LAK on r²SCAN geometries predicts that an O atom (bonded to 2 In and 2 Zn; 3.92 Å from the defect) at an O vacancy (charge +2; the missing O was bonded to 1 In, 2 Ga and 1 Zn; nearest metals Ga at 1.9 Å, Ga at 2.0 Å, Zn at 2.1 Å, In at 2.5 Å and Zn at 3.7 Å) in a-InGaZnO<sub>4</sub> (low density, 5.24 g/cc) (remark: such values missed their lab check; a learned potential made the glass; includes a lasting rearrangement of the glass) has a ¹⁷O NMR quadrupolar coupling parameter C_Q of -2.11 MHz.